First-principles data

Calculations on the scandium aluminate (100) [Pnma]/scandium niobate (110) [P2/c] heterojunction with r2SCAN+rVV10 with HSE06 band edges yield a VBO (ScAlO₃ relative to ScNbO₄) of -0.370 eV and a CBO (ScAlO₃ relative to ScNbO₄) of 1.03 eV.
With r2SCAN+rVV10 with HSE06 band edges, we obtain for the molybdenum disulfide (0001) [P6₃/mmc]/tin dioxide (100) [P4₂/mnm] heterojunction, lattice match 2 a VBO (MoS₂ relative to SnO₂) of 2.98 eV and a CBO (MoS₂ relative to SnO₂) of 1.57 eV.